First-principles data

Q: What does DFT (PBEsol) give for the (11-20) rhombohedral C2 Ti1 Zr1 surface in R-3m, no. 166 (d_slab = 9.5 Å)?
A: The work function is 3.50 eV.

Q: What does DFT (PBEsol) give for a (110)-oriented film of Mg1 Pt2 Ta1 (roughly 12 angstroms thick)?
A: The work function is 4.51 eV.

Task: estimate the PBEsol+DMFT result for In at the Ge position (InGe) in Heusler FeCo2Ge in Fm-3m, no. 225 (site fraction 1/8).
Answer: largest lasting moment of a d shell in the paramagnet 2.581 μB and largest instantaneous moment of a d shell 2.767 μB

Task: estimate the SevenNet-l3i5 (machine-learned potential) result for monoclinic Ag1 Au1 Ga4 Pt2 in Pm, no. 6.
Answer: shear modulus (Hill average) 20.03 GPa, Young's modulus (Hill average) 56.10 GPa, highest zone-centre vibration of the computed cell 206.1 cm⁻¹, energy of mixing from PtAuGa2 and PtAgGa2 in the Pmc21 structure -3.102 meV/atom, Poisson's ratio (Hill average) 0.401 and longitudinal speed of sound in a polycrystal 3.250 km/s

Task: estimate the DFT (r2SCAN) result for a neutral O vacancy (VO) (next to 2 Si) in monoclinic Ge1 O8 Si2 Sn1 in P2/m, no. 10 (supercell size: 48 atoms).
Answer: largest shift of a host atom 0.855 Å

Q: What does r²SCAN+rVV10 give for orthorhombic Ba1 Ni1 Si1 in Cmce, no. 64?
A: The density of states within about 0.4 eV of the Fermi level is 0.642 states/eV per atom.

Q: What does DFT (r2SCAN) give for monoclinic Ge2 Ni3 Si2 in Cm, no. 8?
A: The volume is 13.5 Å³/atom.

Task: estimate the DFT (r2SCAN) result for Ti at the W position (TiW) in rhombohedral tungsten diboride in R-3m, no. 166 (dopant: Ti, 12.5%).
Answer: density of states within about 0.4 eV of the Fermi level 0.256 states/eV per atom

Q: What does DFT (LDA) give for cubic Ba1 I1 Na1 O6 Sr1 in F-43m, no. 216?
A: The transverse speed of sound in a polycrystal is 3.147 km/s and the elastic Debye temperature is 439.4 K.

Task: estimate the hybrid DFT (HSE06) result for C at the As position (CAs) (site 1 of 2) in monoclinic As1 Ru1 Se1 in P2_1, no. 4 (site fraction 1/12) (remark: doubtful: a hybrid seldom loses a moment, so this one has probably kept a false state from its start).
Answer: calculated widest gap near the Fermi level 1.283 eV, calculated gap between filled and empty levels 0.000 eV, net spin moment of the cell 0.000 μB and largest spin moment on one atom 0.000 μB

Task: estimate the HSEsol result for trigonal Si1 Ta1 Ti1 in P31m, no. 157 (remark: doubtful: the average over energy may be far from the value at the Fermi level itself, and can even change the other way).
Answer: density of states within about 0.4 eV of the Fermi level 0.546 states/eV per atom

Q: What does r²SCAN-L give for a neutral K vacancy (VK) in cubic K3 S4 W1 in I-43m, no. 217 (32-atom supercell, referenced to the pure elements) (remark: doubtful: it includes the strain energy of another functional's geometry)?
A: The formation energy is 1.01 eV.